Computed values

Crystal; Symmetry; Functional; Density of states within about 0.2 eV of the Fermi level [states/eV per atom]; Mean Fermi velocity [10⁵ m/s]; Shear modulus (Hill average) [GPa]; Young's modulus (Hill average) [GPa]; Energy relative to the P-6m2 structure [meV/atom]; Poisson's ratio (Hill average)
HfZr; R-3m; r²SCAN; 1.426; 4.531; 39.69; 104.8; 77.60; 0.320